GGA-PBE run on SnZrO₄ (space group P2₁/c, monoclinic) (remark: doubtful: the cell and its end members may not have kept one structure) finished: energy of mixing from SnO2 and ZrO2 in the Pa-3 structure = 45.50 meV/atom